Crystal, Space group, Theory, Remark, E_f [eV/atom], measured
Au1 Bi2 Cu1 Sr4, #123, MACE-MPA-0 (machine-learned potential), -, -0.66, -
Ba1 Mn1 O4 Sr1, #107, MS-PBEl, doubtful: it includes the strain energy of another functional's geometry, -2.44, -
Hf4VRuN4, Cm, DFT (PBEsol), -, -1.39, -
Fe3 Mn2 Ni1 Pt2, #25, r2SCAN+rVV10, not the ground state; doubtful: it includes the strain energy of another functional's geometry, -0.26, -
Co1 Ge1 Os2, #216, DFT (PBEsol), -, 0.45, -
Y2Pd4In3, P-3m1, DFT (PBEsol), -, -0.74, -
Al1 Ni1 Ta6, #200, r2SCAN+rVV10, -, -0.08, -
Cu2Hf3Si4, C2/m, PET-OMat-S (machine-learned potential), -, -0.53, -
Mo3Rh4Ni, Cmm2, HSE06 hybrid DFT, doubtful: it includes the strain energy of another functional's geometry, -0.05, -
Ga1 Pd1 Pt1 Zn1, #99, PET-OMAD-S (machine-learned potential), -, -0.58, -
SrCaCo2In8, Pmm2, r2SCAN meta-GGA, -, -0.26, -
Ca1 Sn4 Tl1, #71, r2SCAN meta-GGA, -, -0.18, -
Co3 Ru1 Sc4, #123, SevenNet-l3i5 (machine-learned potential), -, -0.45, -
Hf1 Se10 W4, #164, rSCAN, doubtful: it includes the strain energy of another functional's geometry, -0.52, -
MgCu2-type PuAl2, -, DFT (PBEsol), not the ground state, -0.44, formation enthalpy = -140 kJ/mol
Ba1 Na1 Sb1 Zn1, #216, PET-OMat-S+D3(BJ) (machine-learned potential), -, -0.46, -
Cu2Co2Al7, C2/m, DFT (PBEsol), -, -0.30, -
P2 S8 Te1, #12, rVV10, doubtful: it relaxed to a cell whose proportions differ from the given one's by over 8%, -0.13, -
Li2BaAsP, I4mm, vdW-DF-C09, -, -0.95, -
Mg2Ru2Ga3, C2/m, r2SCAN meta-GGA, -, -0.26, -
Cu1 Ga2 Te4, #39, MACE-MPA-0 (machine-learned potential), -, -0.28, -
Cs2 I6 Se1, #225, DFT (PBEsol), -, -0.96, -
C15H10Se2, #2, r2SCAN meta-GGA, doubtful: it includes the strain energy of another functional's geometry, 0.04, -
Ca1 Co1 Ge1, #129, SevenNet-l3i5 (machine-learned potential), doubtful: it relaxed to a cell whose proportions differ from the given one's by over 8%, -0.51, -